| Crystal | Space group | Theory | Density [g/cm³] | Energy above competing phases [meV/atom] | Cohesive energy [eV/atom] | States at Fermi level [per eV per atom] |
|---|---|---|---|---|---|---|
| Li5Pt3Sb3 (lithium platinum antimonide) | P6_3/mmc, No. 194 | r2SCAN | 8.42 | 12 | 3.67 | 0.22 |